Simulation summary

According to PBE0@PBE, rhombohedral ordered MgSn0.5Ge0.5O3 (R3) has a theoretical minimum direct energy gap of 5.771 eV.
At the WC level, cubic ordered GaSb0.75P0.25 (P-43m) (remark: doubtful) shows an electronic density of states near the Fermi level (within about 0.2 eV) of 0.027 states/eV per atom.
At the DFT (r2SCAN) level, hexagonal Zn2PBr (P-6m2) shows a V/N of 21.9 Å³/atom.
According to PET-OMAD-S+D3(BJ) (machine-learned potential), tetragonal TaScO4 (P-4m2) (at 5 GPa) has a V/N of 9.9 Å³/atom.